Calculated properties

- claudetite I (As₂O₃), two-dimensional crystal, 2-layer-thick film: DFT-LDA ionization potential 6.3 eV
- chalcopyrite AgGaS2 (space group I-42d), (110) surface, 6.0 Å film: HSE06@PBE ionization potential 6.8 eV
- corundum-type Ga₂O₃, (0001) surface, d_slab = 4.5 Å: PBE+D3 ionization potential 6.2 eV
- SiGeC2, sheet: DFT-LDA ionization potential 5.0 eV